First-principles data

When a near-interfacial V_O center in the SiO$_{2}$ (amorphous)/β-Ga$_{2}$O$_{3}$(010) stack (3.1 Å from interface 1 in a-SiO$_{2}$, coordinated by 2 Si) is calculated with hybrid DFT (HSE06) (remark: one site in one model; shallow levels aren't counted; a nearby site is lower; a lower state of another sort isn't counted), the stable charge with the Fermi level at the VBM of β-Ga2O3 is 2 e and the stable charge with the Fermi level at the CBM of β-Ga2O3 is 0.00 e.